{"compound": "Mo1 Re1 S4", "space_group": "P6̄m2, No. 187", "method": "DFT (r2SCAN)", "density of states within about 0.2 eV of the Fermi energy [states/eV per atom]": 0.562}
{"compound": "CrNiSb", "space_group": "P-62m", "system": "+0.5% biaxial strain in the (0001) plane", "method": "DFT (PBEsol)", "density of states within about 0.2 eV of the Fermi energy [states/eV per atom]": 0.431, "spin polarisation of the electronic states near the Fermi level [%]": 7.88, "largest atomic spin magnetic moment [μ_B]": 3.085, "strain-induced change in total energy [meV atom⁻¹]": 0.197, "direction-averaged in-plane stress σip (positive for tension) [GPa]": 0.622}
{"compound": "Hf2 Ir1 Si4 Ti1", "space_group": "Pm, No. 6", "system": "-0.75% strain applied along the [010] axis", "method": "DFT (PBEsol)", "density of states within about 0.2 eV of the Fermi energy [states/eV per atom]": 0.440, "strain-induced change in total energy [meV atom⁻¹]": 0.456, "uniaxial stress (tension positive) [GPa]": -1.135}
{"compound": "Al3 O6 Ti1", "space_group": "R3, No. 146", "method": "DFT (PBEsol)", "formation energy from the elements [eV atom⁻¹]": -3.02}